Calculated properties

Within r2SCAN+rVV10, the etch step (*N)Si(OH)3 + H2O(g) + NH3(g) → *NH + NH3(g) + Si(OH)4(g) (H2O breaking the last Si-N back bond, with NH3 as the proton's relay; once the site has reacted with 2 H2O) on β-Si3N4(0001) terminated with 6.0 NH2/nm² and 6.0 NH/nm² (cell area 1.50 nm²) is found to have a length of the new N-H bond in the product of 1.01 Å.